First-principles data

| crystal | symmetry | case | theory | principal ¹³C hyperfine value (smallest in size) [MHz] | principal ¹³C hyperfine value (middle in size) [MHz] | principal ¹³C hyperfine value (largest in size) [MHz] | core-polarization part of the isotropic ¹³C hyperfine coupling [MHz] |
|---|---|---|---|---|---|---|---|
| carbon | No. 227 | C interstitial paired with a C interstitial, charge +1, spin 1/2, about C2h symmetry, nucleus: C with 3 C at 1.33 to 1.35 Å, part of the defect and with the most spin, mean of 2 alike | DFT-HSE06 | -15.2 | -19.5 | 91.7 | -41.5 |
| 4H-SiC | P63mc | Cr on Si's site, 4H polytype, charge -2, spin 2, on the quasi-cubic site of Si, about C3v symmetry, nucleus: C with 4 Si at 1.86 to 1.90 Å, 4.78 Å from the atom with the most spin, mean of 6 alike | DFT-HSE06 | 3.13 | 3.18 | 4.27 | -0.15 |